- amorphous 2:1:3 indium-gallium-zinc oxide, Zn atom (bonded to 4 O; 3.06 Å from the defect) at an O vacancy (charge +2; the missing O was bonded to 1 In and 3 Zn; nearest metals Zn at 1.9 Å, Zn at 2.1 Å, In at 2.5 Å, Zn at 2.6 Å and Zn at 3.1 Å): LAK on r²SCAN geometries (remark: such values missed their lab check; a learned potential made the glass) quadrupole coupling C_Q of ⁶⁷Zn -13.1 MHz